[r2SCAN meta-GGA] Ba3Rh (space group Immm, #71): total magnetic moment per atom = 0.0 Bohr magnetons per atom
[r2SCAN+U] Fe7Si4O16 (space group P2_1/c, #14): total magnetic moment per atom = 0.0 Bohr magnetons per atom
[r2SCAN+rVV10] neodymium ditelluride (space group P4/nmm, #129) (remark: 4f moments left out): total magnetic moment per atom = 0.0 Bohr magnetons per atom
[r2SCAN+D4] ScAsTe (space group Pnma, #62): total magnetic moment per atom = 0.0 Bohr magnetons per atom
[r2SCAN meta-GGA] La4Pd3Pb4 (space group R3, #146): total magnetic moment per atom = 0.0 Bohr magnetons per atom
[r2SCAN meta-GGA] cubic K2SiF6 (space group Fm-3m): total magnetic moment per atom = 0.0 Bohr magnetons per atom
[r2SCAN+D4] tetraphosphorus hexasulfide (space group P2_1/m, #11): total magnetic moment per atom = 0.0 Bohr magnetons per atom
[r2SCAN+rVV10] AgAlSnSe4 (space group I-4, #82): total magnetic moment per atom = 0.0 Bohr magnetons per atom
[rev-vdW-DF2] mitrofanovite Pt3Te4: total magnetic moment per atom = 0.0 Bohr magnetons per atom
[HSE06+D3] Ag2ZnGeTe4 (space group I-4, #82): total magnetic moment per atom = 0.0 Bohr magnetons per atom
[r2SCAN meta-GGA] W3Mn20C6 (space group R-3m, #166) (remark: the magnetic order is undecided): total magnetic moment per atom = 0.0 Bohr magnetons per atom
[r2SCAN meta-GGA] Cd2ZnSe3 (space group Cmc2_1, #36): total magnetic moment per atom = 0.0 Bohr magnetons per atom
[r2SCAN meta-GGA] Mn2SiB2 (space group P4/mbm, #127): total magnetic moment per atom = 0.0 Bohr magnetons per atom
[r2SCAN meta-GGA] Cu2ZnSiTeSe3 (space group Cm, #8): total magnetic moment per atom = 0.0 Bohr magnetons per atom
[r2SCAN meta-GGA] SrPb2SnTe4 (space group P4/mmm, #123): total magnetic moment per atom = 0.0 Bohr magnetons per atom
[r2SCAN meta-GGA] Sr2AlO4 (space group I4/mmm, #139): total magnetic moment per atom = 0.1 Bohr magnetons per atom
[r2SCAN meta-GGA] TaNb5 (space group Cmmm, #65): total magnetic moment per atom = 0.0 Bohr magnetons per atom
[r2SCAN+rVV10] HgCd7Te8 (space group F-43m, #216): total magnetic moment per atom = 0.0 Bohr magnetons per atom
[r2SCAN+rVV10] CsLiCdTe2 (space group I-4m2): total magnetic moment per atom = 0.0 Bohr magnetons per atom
[r2SCAN+U] GaV3O8 (space group Cm, #8) (remark: the magnetic order is undecided): total magnetic moment per atom = 0.2 Bohr magnetons per atom
[r2SCAN meta-GGA] RbCuMnSe2 (space group I-4m2, #119): total magnetic moment per atom = 0.0 Bohr magnetons per atom
[r2SCAN meta-GGA] Zr9O2N4 (space group P-3c1, #165): total magnetic moment per atom = 0.0 Bohr magnetons per atom
[r2SCAN+U] GdCuO3 (space group R-3c, #167): total magnetic moment per atom = 0.0 Bohr magnetons per atom
[r2SCAN meta-GGA] BaInF5 (space group C2/c, #15): total magnetic moment per atom = 0.0 Bohr magnetons per atom
[r2SCAN+rVV10] Ba2CuO2Cl (space group R-3m, #166): total magnetic moment per atom = 0.0 Bohr magnetons per atom
[r2SCAN meta-GGA] Zr2CuGeSi3 (space group Cmcm): total magnetic moment per atom = 0.0 Bohr magnetons per atom
[r2SCAN+rVV10] SbPO2F6 (space group P-1, #2): total magnetic moment per atom = 0.0 Bohr magnetons per atom
[r2SCANh] perovskite CaMoO3: total magnetic moment per atom = 0.0 Bohr magnetons per atom
[r2SCAN meta-GGA] LaMg2H7 (space group P41212): total magnetic moment per atom = 0.0 Bohr magnetons per atom
[r2SCAN meta-GGA] Mg2SnSiN4 (space group I-42m, #121): total magnetic moment per atom = 0.0 Bohr magnetons per atom
[r2SCAN+rVV10] Mg4TeSe3 (space group R-3m): total magnetic moment per atom = 0.0 Bohr magnetons per atom
[r2SCAN meta-GGA] Zr2Ti2N3 (space group R-3m, #166): total magnetic moment per atom = 0.0 Bohr magnetons per atom